Simulation summary

| Crystal | System | Functional | Remark | Result |
|---|---|---|---|---|
| amorphous In-Ga-Zn-O (In:Ga:Zn = 4:1:1) | In atom (bonded to 5 O; to 4 O without the defect; 2.83 Å from the defect) at interstitial H (charge +1; as a hydroxyl; nearest metals In at 2.5 Å, Zn at 2.5 Å, In at 2.6 Å, In at 2.8 Å and In at 3.0 Å) | HSE06 on r²SCAN geometries | such values missed their lab check, which had only other elements; a learned potential made the glass | QCC C_Q for In-115 -285 MHz |
| amorphous In-Ga oxide (In:Ga = 3:1) | In atom (with a share of the trapped electrons; neighbours O at 2.23, 2.27, 2.32, 2.35 and 2.39 Å; nearest metal In at 2.86 Å; 1.78 Å from the defect) at an O vacancy with one H 3.2 Å away (charge -1; as H on metal; the missing O was bonded to 4 In; the metals nearest to the vacant site are In at 1.8 Å, In at 1.8 Å, In at 2.4 Å, In at 3.8 Å and In at 3.8 Å) | HSE06 on r²SCAN geometries | such values missed their lab check, which had only other elements; a learned potential made the glass; metals trap two of the electrons, and in HSE06 such forms are almost never as stable as charge +1 | QCC C_Q for In-115 -166 MHz; EFG tensor asymmetry 0.74 |
| amorphous InZnO_x (In/Zn = 2/1) | In atom (bonded to 4 O; 3.17 Å from the defect) at an O vacancy holding two H (charge 0; as two H on metals; the missing O was bonded to 4 In; nearest metals In at 1.9 Å, In at 2.1 Å, In at 2.4 Å, In at 2.6 Å and In at 3.4 Å) | LAK on r²SCAN geometries | such values missed their lab check, which had only other elements; a learned potential made the glass; the sign means little, as η is near 1 | QCC C_Q for In-115 258 MHz |
| amorphous In-Ga-Zn-O (In:Ga:Zn = 3:2:1) | In atom (bonded to 6 O; to 7 O without the defect; 2.64 Å from the defect) at an O vacancy (charge 0; the missing O was bonded to 3 In and 1 Ga; nearest metals Ga at 1.6 Å, In at 2.0 Å, In at 2.6 Å, In at 2.6 Å and In at 3.6 Å) | LAK on r²SCAN geometries | such values missed their lab check, which had only other elements; a learned potential made the glass | QCC C_Q for In-115 -268 MHz |
| amorphous InGaO_x (In/Ga = 2/1) | In atom (with a share of the trapped electrons; neighbours O at 2.12, 2.20 and 2.26 Å; nearest metal Ga at 2.88 Å; 1.81 Å from the defect) at an O vacancy (charge 0; the missing O was bonded to 2 In and 2 Ga; nearest metals In at 1.8 Å, Ga at 1.8 Å, In at 2.1 Å, Ga at 2.3 Å and Ga at 3.7 Å) | LAK on r²SCAN geometries | such values missed their lab check, which had only other elements; a learned potential made the glass | QCC C_Q for In-115 -355 MHz; EFG tensor asymmetry 0.72 |
| In2O3 (amorphous) | In atom (bonded to 6 O at 2.12 to 2.23 Å) (the higher in coupling of 2 such), quenched structure 6, no defects | r²SCAN with semicore states | such values missed their lab check, which had only other elements; a learned potential made the glass | QCC C_Q for In-115 109 MHz |
| amorphous In-Zn oxide (In:Zn = 1:2) | In atom (bonded to 6 O; 3.95 Å from the defect) at an O vacancy with one H 2.4 Å away (charge -1; as H on metal; the missing O was bonded to 2 In and 2 Zn; the metals nearest to the vacant site are In at 1.8 Å, Zn at 2.2 Å, In at 2.4 Å, Zn at 2.4 Å and Zn at 3.5 Å) | r2SCAN meta-GGA | such values missed their lab check, which had only other elements; a learned potential made the glass; it may ionize in a larger cell; metals trap two of the electrons, and in HSE06 such forms are almost never as stable as charge +1 | QCC C_Q for In-115 191 MHz; EFG tensor asymmetry 0.69 |
| amorphous InGaO_x (In/Ga = 1/1) | In atom (bonded to 4 O; 3.26 Å from the defect) at an O vacancy with one H 2.6 Å away (charge -1; as H on metal; the missing O was bonded to 2 In and 1 Ga; the metals nearest to the vacant site are Ga at 1.6 Å, In at 1.9 Å, In at 2.0 Å, Ga at 3.6 Å and In at 3.7 Å) | LAK on r²SCAN geometries | such values missed their lab check, which had only other elements; a learned potential made the glass; metals trap two of the electrons, and in HSE06 such forms are almost never as stable as charge +1 | QCC C_Q for In-115 -337 MHz |
| amorphous In-Ga-Zn-O (In:Ga:Zn = 1:3:2) | In atom (bonded to 5 O; 2.51 Å from the defect) at an O vacancy (charge +2; the missing O was bonded to 1 In and 2 Ga; nearest metals Ga at 2.4 Å, In at 2.5 Å, Ga at 2.5 Å, Zn at 2.9 Å and Zn at 3.3 Å) | LAK on r²SCAN geometries | such values missed their lab check, which had only other elements; a learned potential made the glass | QCC C_Q for In-115 260 MHz |
| amorphous In-Ga-Zn-O (In:Ga:Zn = 10:1:1) | In atom (bonded to 5 O at 2.11 to 2.23 Å), quenched structure 7, no defects | r²SCAN with semicore states | such values missed their lab check, which had only other elements; a learned potential made the glass | QCC C_Q for In-115 360 MHz |
| amorphous InZnO_x (In/Zn = 1/1) | In atom (bonded to 5 O; 2.95 Å from the defect) at interstitial H (charge +1; as a hydroxyl; nearest metals Zn at 2.3 Å, Zn at 2.3 Å, Zn at 2.6 Å, Zn at 2.9 Å and In at 3.0 Å) | LAK on r²SCAN geometries | such values missed their lab check, which had only other elements; a learned potential made the glass; the sign means little, as η is near 1 | QCC C_Q for In-115 179 MHz |
| amorphous In-Ga-Zn oxide (In:Ga:Zn = 2:1:2) | In atom (bonded to 6 O at 2.10 to 2.50 Å), defect-free, quenched sample 7 | LAK on r²SCAN geometries | such values missed their lab check, which had only other elements; a learned potential made the glass; the sign means little, as η is near 1 | QCC C_Q for In-115 143 MHz |